Calculated properties

CdAg2SiSe2Te2(110) surface [#42], film thickness 15.1 Å
functional: HISS
calculated direct band gap: 2.274 eV

Ba2AuCuAs2 [P-6m2], (11-20) surface, 4.4 Å film
functional: PBEsol
calculated direct band gap: 0.867 eV

InGa5Te4S2 [Cm]
functional: HSE06+D3(BJ)
calculated direct band gap: 1.606 eV
directionally averaged hole effective mass (harmonic mean): 0.533 m_0

SrSiV2O8 [P-3], (10-10) surface, 9.2 Å film
functional: r2SCAN
calculated direct band gap: 3.177 eV

WYN3(100) surface [#40], film thickness 3.7 Å
functional: HSEsol
calculated direct band gap: 2.403 eV

InSbSeTe2 [#166], sheet, 2 layers thick
functional: GW (G₀W₀@r²SCAN)
calculated direct band gap: 1.208 eV

TlCsF2 [#12]
functional: HSE12s
calculated direct band gap: 4.918 eV

SiS [#36], sheet, 1-layer slab
functional: r²SCAN+D3(BJ)
calculated direct band gap: 0.497 eV

Cd2Pb4S3Se3(010) surface [#12], film thickness 18.5 Å
functional: HISS+SOC
calculated direct band gap: 1.017 eV

Al2Ga2InSb5(010) surface [#8], film thickness 8.8 Å
functional: HSE06
calculated direct band gap: 1.418 eV

ZnCaO2(10-10) surface [#152], film thickness 15.7 Å
functional: EV93
calculated direct band gap: 2.219 eV

Ta2BaO6(10-11) surface [#162], film thickness 10.7 Å
functional: GAM
calculated direct band gap: 4.443 eV
experimental value: bulk Ta2BaO6 (tetragonal, P4/mbm): band gap = 3.8 eV

PtSn4S9Se [#8]
functional: HISS
calculated direct band gap: 2.419 eV

AgSbTe2(010) surface [#12], film thickness 8.6 Å
functional: r2SCAN
calculated direct band gap: 0.582 eV

Al3GaInP5(100) surface [#44], film thickness 7.8 Å
functional: r²SCAN+D4
calculated direct band gap: 2.002 eV

Ga3InAsSb3(11-20) surface [#160], film thickness 4.3 Å
functional: HISS
calculated direct band gap: 2.118 eV